First-principles data

* InYO2 (R-3m): SevenNet-l3i5 (machine-learned potential) (remark: without LO-TO splitting) highest phonon wavenumber at q = 0 (without LO–TO splitting) 544 cm-1
* HfZr3N4 (Pmmm): HSE12s density of states within about 0.2 eV of the Fermi energy 0.278 states/eV per atom